Calculated properties

reaction in which OH⁻, accompanied by N(CH3)4⁺, splits the Si–N bond of the silicon nitride model fragment SiH(OH)2-NHSiH3 in an aqueous medium, associative reaction path, 1 M etchant as a preformed complex, 3 added explicit waters | r2SCAN-D4/SMD//B3LYP-D4 (remark: this method missed its lab check; ωB97M-V's Si-N barriers are far below those from measured etch rates) | Gibbs free energy barrier at 25 °C (largest rise from the reactants or any preceding minimum) 54.6 kJ mol⁻¹ | common logarithm of the transition-state theory (TST) rate per bond per second with 1 molar pre-associated etchant at 25 °C 3.2
the reaction Al(CH3)3* → Al(CH3)2* + CH3* on Ru(10-15) precovered with 1.8 acac per nm², 1.69 nm² cell, acac: acetylacetonate | harmonic transition-state theory on RPBE//rev-vdW-DF2 (remark: may be too fast, as any rise to the separated fragments isn't counted) | log10 k_fwd (s⁻¹) at 200 °C 12.8 | log10 k_fwd (s⁻¹) at 300 °C 12.8 | log10 k_fwd (s⁻¹) at 400 °C 12.8 | common logarithm of the reaction probability per surface collision from the gas phase at 300 °C, layer blocking not included 0.0